r2SCAN gives Ni at the Σ3 (112)[1-10] symmetric tilt grain boundary in bcc Mo (one solute atom per 0.73 nm²) (remark: this method missed its lab check) an impurity segregation energy from substitutional solution in bulk molybdenum, energetically most favourable site (negative if bound) of -0.43 eV.